First-principles data

At the GGA-PBEsol level, tetragonal Sc2TiNbGe2 (P-4m2, tetragonal) shows a frequency of the lowest Γ-point optical mode (negative values denote imaginary frequencies) of 123.1 cm^-1. At the MACE-MPA-0 (machine-learned potential) level, cubic ScAgZnAl (F-43m, cubic) shows a frequency of the lowest Γ-point optical mode (negative values denote imaginary frequencies) of 114.1 cm^-1. At the SevenNet-0 (machine-learned potential) level, SrCaAu2Ga2 (P-3m1) shows a frequency of the lowest Γ-point optical mode (negative values denote imaginary frequencies) of 42.10 cm^-1. According to GGA-PBEsol, cubic ZrRuAl2 (F-43m, cubic) has a frequency of the lowest Γ-point optical mode (negative values denote imaginary frequencies) of 161.1 cm^-1, an average lattice thermal conductivity at 300 K of 6.404 W/(m·K) and an isotopically pure lattice thermal conductivity κ_pure at 300 K, averaged over x, y and z of 6.486 W/(m·K). According to GGA-PBEsol, BaSrAsI (R3m) (-1.6% biaxial strain in the (11-20) plane) has a frequency of the lowest Γ-point optical mode (negative values denote imaginary frequencies) of 59.96 cm^-1. At the GGA-PBEsol level, tetragonal Ca2Ni3P4 (P-4m2, tetragonal) shows a frequency of the lowest Γ-point optical mode (negative values denote imaginary frequencies) of 123.8 cm^-1, a basal-plane ρe-ph at 300 K of 22.95 uOhm cm, an e-ph resistivity at 300 K (I ∥ c) of 23.99 uOhm cm, a λep of 0.329 and an electronic MFP λe (T = 300 K) of 6.878 nm. At the r²SCAN level, tetragonal ordered Cd0.5Zn0.5SnAs2 (I-4, tetragonal) shows a frequency of the lowest Γ-point optical mode (negative values denote imaginary frequencies) of 53.88 cm^-1. According to vdW-DF3-opt2, tetragonal Y2AsN (P4/mmm, tetragonal) (external pressure of 10 GPa) has a frequency of the lowest Γ-point optical mode (negative values denote imaginary frequencies) of -130.4 cm^-1.